Simulation summary

With r2SCAN, we obtain for CaPbAg₂Bi₂ (No. 8) (remark: doubtful: it includes the strain energy of another functional's geometry) an excess enthalpy over a mechanical mixture of P63mc CaAgBi and P63mc PbAgBi of 14.78 meV atom⁻¹.